crystal  space group  method  remark  result  observed
MnS  #166  DFT-PBE  -  bulk elastic modulus 78 GPa  MnS (Fm-3m): bulk modulus 72 GPa
Al₃Ru₂Nb₃  #25  revTPSS  -  volume 15.6 A^3/atom  -
YInSc₂N₄  #65  PET-OMat-S (machine-learned potential)  without LO-TO splitting  highest optical phonon frequency at Γ 599 1/cm  -
Nb2GeS  Imm2  PW91  -  Fermi velocity averaged over the Fermi surface 3.329 10⁵ m/s  -
NbTaAl₂Ba₄O₁₂  #139  DFT-PBE  -  bulk elastic modulus 154 GPa  -
Ga₂ZnSe₄  #39  DFT-PBEsol  -  volume 23.6 A^3/atom  -
AgBiSCl2  Cmcm  DFT-r2SCAN  doubtful: it includes the strain energy of another functional's geometry  ΔEf -0.76 eV/atom  -
NiFeReTi  #99  MACE-MPA-0 (machine-learned potential)  -  lowest zone-center optical phonon frequency (negative if imaginary) 104.5 1/cm  -